First-principles data

compound; system; method; remark; quadrupole coupling C_Q of ¹⁷O [MHz]
reduced-density amorphous InGaZnO₄ (ρ = 5.53 g cm⁻³); O atom (bonded to 2 In, 1 Ga and 1 Zn at 1.86 to 2.23 Å), defect-free, melt-quenched sample 4; HSE06 on r2SCAN geometries; "such values missed their lab check; a learned potential made the glass"; -2.40